PBEsol run on tetragonal Sc3PdO (No. 140) finished: density of states within about 0.2 eV of the Fermi level = 0.904 states/eV per atom
LAK run on Hf4N2AsSb (P-6m2) finished: density of states within about 0.2 eV of the Fermi level = 0.297 states/eV per atom
HSE06 run on orthorhombic TaW2Ti (No. 44), cell parameters taken from TaW2Mo finished: density of states within about 0.2 eV of the Fermi level = 0.689 states/eV per atom, mean Fermi velocity = 5.129 10⁵ m/s
rev-vdW-DF2 run on cubic Lu3Zr (No. 221), cell parameters taken from Sc3Zr finished: density of states within about 0.2 eV of the Fermi level = 1.076 states/eV per atom, mean Fermi velocity = 3.322 10⁵ m/s
r2SCAN+D3(BJ) run on cubic NbO (niobium monoxide) (No. 221) finished: density of states within about 0.2 eV of the Fermi level = 0.337 states/eV per atom
rev-vdW-DF2 run on tetragonal Sc3Ru2Cu (No. 123) finished: density of states within about 0.2 eV of the Fermi level = 0.590 states/eV per atom
HSE06 run on CaScPt2Ga2 (P-3m1) finished: density of states within about 0.2 eV of the Fermi level = 0.491 states/eV per atom
LDA run on tetragonal YNbSi (No. 129) finished: density of states within about 0.2 eV of the Fermi level = 1.035 states/eV per atom
r²SCAN run on rhombohedral LaCo2Al (No. 166) finished: density of states within about 0.2 eV of the Fermi level = 0.591 states/eV per atom, mean Fermi velocity = 3.788 10⁵ m/s, spin polarisation near the Fermi level = -6.17 %, largest spin moment on one atom = 1.634 μB
PBEsol run on SrRhSi3 (I4mm) finished: density of states within about 0.2 eV of the Fermi level = 0.361 states/eV per atom, shear modulus (Hill average) = 52.10 GPa, Young's modulus (Hill average) = 134.5 GPa, elastic constant C11 = 158.1 GPa, elastic constant C12 = 72.56 GPa, elastic constant C13 = 80.47 GPa
HSE06 run on tetragonal Au3GeS4 (No. 121) finished: density of states within about 0.2 eV of the Fermi level = 0.549 states/eV per atom, shear modulus (Hill average) = 17.07 GPa, Young's modulus (Hill average) = 47.65 GPa, elastic constant C11 = 86.15 GPa, elastic constant C12 = 76.33 GPa, elastic constant C13 = 67.50 GPa
HISS run on trigonal TiTaGaC (No. 164), (0001) plane strained biaxially by -3% finished: density of states within about 0.2 eV of the Fermi level = 0.186 states/eV per atom, energy relative to the unstrained cell = 36.66 meV/atom, mean in-plane stress, positive in tension = -15.14 GPa
r²SCAN run on tetragonal YCoSi (No. 129) finished: density of states within about 0.2 eV of the Fermi level = 0.510 states/eV per atom, spin polarisation near the Fermi level = 15.54 %, largest spin moment on one atom = 0.099 μB
HSE06 run on orthorhombic VCrB2 (No. 38), under an applied pressure of 5 GPa finished: density of states within about 0.2 eV of the Fermi level = 0.344 states/eV per atom, mean Fermi velocity = 5.024 10⁵ m/s
r²SCAN run on hexagonal La2LiZnSi2 (No. 187), cell parameters taken from La2CuZnSi2 finished: density of states within about 0.2 eV of the Fermi level = 0.627 states/eV per atom, Drude plasma energy (mean over directions) = 2.589 eV, Drude plasma energy (in the basal plane) = 2.820 eV, Drude plasma energy (along c) = 2.051 eV, resistivity times mean free path, ρλ (mean over directions) = 23.84 10⁻¹⁶ Ω m², resistivity times mean free path, ρλ (in the basal plane) = 20.40 10⁻¹⁶ Ω m²
LDA run on orthorhombic Ni2Al (No. 36), under an applied pressure of 5 GPa finished: density of states within about 0.2 eV of the Fermi level = 0.696 states/eV per atom